Calculated properties

[DFT (PBEsol)] Ga5AlN6 in P3m1, -1.5% biaxial strain in the (0001) plane, other dimensions held: effective mass of electrons = 0.21 m₀
[PBE+U] tetragonal lead titanium tin oxide (PbTi2SnO6) in P4/mmm, P = 1.5 GPa (remark: doubtful): effective mass of electrons = 0.71 m₀
[DFT (PBEsol)] trigonal Sc2Ge2O5 in P-3m1: effective mass of electrons = 0.61 m₀
[DFT (PBEsol)] orthorhombic bismuth oxybromide (BiOBr) in Pnma, +2.25% biaxial strain parallel to (001): effective mass of electrons = 0.61 m₀
[DFT (PBE)] W3MoO12 in P4, -1% uniaxial strain along [001] (remark: doubtful): effective mass of electrons = 0.24 m₀
[DFT (r2SCAN)] trigonal ordered In0.25Al0.75N in P3m1: effective mass of electrons = 0.30 m₀
[DFT (r2SCAN)] double perovskite Cs2AgInF6, ε = +3% along [001], all other strain components zero: effective mass of electrons = 0.45 m₀
[DFT (PBEsol)] monoclinic Pb7SeTe6 in C2/m (remark: doubtful): effective mass of electrons = 0.14 m₀
[DFT (PBEsol)] rhombohedral ordered Cd0.5Zn0.5Te in R3m, +2.25% [1-100]/[11-20] shear strain: effective mass of electrons = 0.07 m₀
[DFT (r2SCAN)] rock-salt NaBr in Fm-3m, at 4.5 GPa: effective mass of electrons = 0.31 m₀
[mBJ] monoclinic BaNCTeCl in P2_1/m, +1.2% biaxial strain parallel to (100): effective mass of electrons = 2.07 m₀
[AM05] tetragonal strontium lead titanium oxide (SrPbTi2O6) in I-42m: effective mass of electrons = 0.60 m₀